KTlO2 (R-3m): theory against experiment

Lattice constant c: calculated: HSE06 18.35 Å; PBE 18.54 Å; PBEsol 18.15 Å; r2SCAN 18.3 Å | lab: 18.3 Å (α-NaFeO2 type)
Lattice constant a: calculated: HSE06 3.434 Å; PBEsol 3.445 Å; PBE 3.506 Å; r2SCAN 3.449 Å | lab: 3.427 Å (CsCl2I type)